compound & symmetry & theory & net magnetic moment μ [μB/atom] & experiment \\
\hline
Y2Te & C2/m & r2SCAN+rVV10 & 0.0 & - \\
Yb7Ni4InGe12 & P4/m & DFT-r2SCAN & 0.0 & - \\
Ni9AlSn2 & P4/mmm & DFT-r2SCAN & 0.0 & - \\
HfNi4Pd & F-43m & DFT-r2SCAN & 0.2 & - \\
Ca6Fe7V3O24 & I-43d & r2SCAN+U & 0.1 & Ca3Fe2(Fe1.5V1.5)O12 (alloy, garnet, Ia-3d): saturation moment per atom = 0.115 μB (ceramic, extrapolated to 0 K) \\
Bi6FeTi4O18 & Fmm2 & r2SCAN+U & 0.0 & - \\
MnNbO3F & P21/m & r2SCAN+U & 0.0 & - \\
EuNi9Si2 & I41/amd & DFT-r2SCAN & 0.5 & - \\